Q: What does hybrid DFT (HSE06) give for lithium adatom on a free-standing trigonal-prismatic (2H) WS2 monolayer (remark: depends on the cell's size; not checked against measurements)?
A: The formation energy of the neutral defect relative to bulk bcc Li is 0.25 eV.

Q: What does rev-vdW-DF2 give for Se-site F in free-standing 2H-MoSe2 single layer (remark: not checked against measurements)?
A: The E^f[D^0] with F2 gas and solid Se as reservoirs is -0.67 eV.

Q: What does rev-vdW-DF2 give for a pair of N-on-Se defects facing each other across a suspended 2H-WSe2 monolayer (remark: not checked against measurements)?
A: The E^f[D^0] with N2 gas and solid Se as reservoirs is 2.33 eV.

Task: estimate the rev-vdW-DF2 result for the oxygen adatom defect on an unsupported 2H-MoS2 monolayer with 2% in-plane biaxial tensile strain (remark: not checked against measurements).
Answer: E^f[D^0] with O2(g) as the reservoir -0.61 eV

Task: estimate the r2SCAN+rVV10 result for Hf adatom on freestanding monolayer 1T-SnS2 (remark: depends on the cell's size; the same atoms are lower as another defect; not checked against measurements).
Answer: ΔH_f for q = 0 with hcp Hf as the reservoir -0.10 eV

Task: estimate the rev-vdW-DF2 result for the In interstitial embedded within the layer of free-standing monolayer InSe (remark: the same atoms are lower as another defect; not checked against measurements).
Answer: E_f(q = 0), referenced to bulk In 2.34 eV, neutral-state formation energy at the In-rich chemical potential limit 2.34 eV and neutral-state formation energy at the Se-rich chemical potential limit 3.22 eV

Task: estimate the hybrid DFT (HSE06) result for vacancy–impurity complex Sn_B–V_N in 2D h-BN (free-standing monolayer) (remark: depends on the cell's size; a lower bound, as the guest's own compounds aren't counted; not checked against measurements).
Answer: formation enthalpy of the neutral defect, ΔH_f(q = 0), B-rich, Sn chemical potential set by α-Sn 6.08 eV and formation enthalpy of the neutral defect, ΔH_f(q = 0), N-rich, Sn chemical potential set by α-Sn 6.08 eV

Task: estimate the r2SCAN+rVV10 result for substitutional Se on the S site in freestanding 1T-HfS2 monolayer (remark: a lower bound, as the guest's own compounds aren't counted; not checked against measurements).
Answer: ΔH_f(q = 0), Hf-rich, Se referenced to its elemental solid -2.19 eV and ΔH_f(q = 0), S-rich, Se referenced to its elemental solid 0.41 eV

Task: estimate the hybrid DFT (HSE06) result for H on Se's site in free-standing monolayer 1T-PtSe2 (remark: depends on the cell's size; a hybrid suits the metal reservoir poorly; not checked against measurements).
Answer: E^f[D^0] with H2 gas and solid Se as reservoirs 1.95 eV

Task: estimate the r2SCAN+rVV10 result for Te-site Sb in free-standing 2H-MoTe2 single layer (remark: not checked against measurements).
Answer: formation energy in the 0 charge state from solid Sb and solid Te 1.33 eV